Calculated properties

Calculations on Be5CO5 (space group Cm) with DD-r²SCANH yield an excess of the least direct gap over the band gap by DD-r2SCANH of 0.00 eV.
Calculations on Cd3Ga2As2Se2S (space group Cm) with DD-r²SCANH with spin-orbit coupling yield an excess of the least direct gap over the band gap by DD-r2SCANH of 0.00 eV.
Calculations on PbSi2O6 (space group C2/c) with DD-r²SCANH with spin-orbit coupling yield an excess of the least direct gap over the band gap by DD-r2SCANH of 0.13 eV.
Calculations on As4S3 (space group R3) with DD-r²SCANH with spin-orbit coupling yield an excess of the least direct gap over the band gap by DD-r2SCANH of 0.29 eV.